{"compound": "α-cristobalite SiO2(101) with 2.4 OSiMe3 and 2.4 OH per nm²", "system": "recoil ejection of OH from the surface, kick along the outward normal to the group OH as a whole, which has 1 O-Si bond to the surface and whose O lies 4.38 Å below the highest atom, 1.63 nm² cell at 0 K, one trajectory after a recoil of 7.402 eV", "method": "r2SCAN molecular dynamics", "vertical displacement of OH at 87.02 fs [Å]": 3.51, "vertical displacement of OH at 109.52 fs [Å]": 4.03, "vertical displacement of OH at 130.52 fs [Å]": 4.50, "vertical displacement of OH at 153.02 fs [Å]": 5.01, "vertical displacement of OH at 175.52 fs [Å]": 5.51, "vertical displacement of OH at 198.02 fs [Å]": 6.01}
{"compound": "the reaction Co(CH3N(CH2)CH2CH2N(CH3)CH3)* → Co* + CH3N(CH2)CH2CH2N(CH3)CH3* on Co/Si-terminated CoSi2(110)", "method": "harmonic transition-state theory on r2SCAN+rVV10//rev-vdW-DF2", "remark": "the same calculation in rev-vdW-DF2 missed its lab check on barriers; an earlier saddle may be higher", "log10 of the forward rate coefficient in s⁻¹ at 200 °C": 6.2, "log10 of the forward rate coefficient in s⁻¹ at 300 °C": 7.4, "log10 of the forward rate coefficient in s⁻¹ at 400 °C": 8.2, "log10 of the reverse rate constant in s⁻¹ at 300 °C, per site at unit coverages": 3.7}